Calculated properties

DFT-PBEsol predicts that a tetragonal BiSc2O2(101) slab (I4/mmm) (thickness t = 7.0 Å) (remark: doubtful) has a density of states N(E) averaged over approximately E_F ± 0.2 eV of 0.204 states/eV per atom. TM predicts that an orthorhombic Ag3Au(001) slab (Cmcm) (thickness t = 4.7 Å) has a density of states N(E) averaged over approximately E_F ± 0.2 eV of 0.283 states/eV per atom. DFT-HSE06 gives a tetragonal Sn2Nb(100) slab (I4/mmm) (thickness t = 9.1 Å) a density of states N(E) averaged over approximately E_F ± 0.2 eV of 0.589 states/eV per atom. DFT-PBEsol predicts that a trigonal Ga2ZnPd2Y(11-20) slab (P-3m1) (thickness t = 8.5 Å) (remark: doubtful) has a density of states N(E) averaged over approximately E_F ± 0.2 eV of 0.473 states/eV per atom. DFT-PBEsol predicts that an orthorhombic La5PAs4(010) slab (Immm) (thickness t = 12.2 Å) has a density of states N(E) averaged over approximately E_F ± 0.2 eV of 0.056 states/eV per atom. DFT-HSE06 gives a tetragonal Al2CuNiLa(100) slab (P4/nmm) (thickness t = 10.6 Å) a density of states N(E) averaged over approximately E_F ± 0.2 eV of 0.597 states/eV per atom. r2SCAN+rVV10 predicts that a tetragonal PtRh3(110) slab (P4/mmm) (thickness t = 7.6 Å) has a density of states N(E) averaged over approximately E_F ± 0.2 eV of 1.702 states/eV per atom. DFT-HSE06 predicts that a rhombohedral Pd2Te3(11-20) slab (R-3m) (thickness t = 4.0 Å) has a density of states N(E) averaged over approximately E_F ± 0.2 eV of 0.222 states/eV per atom.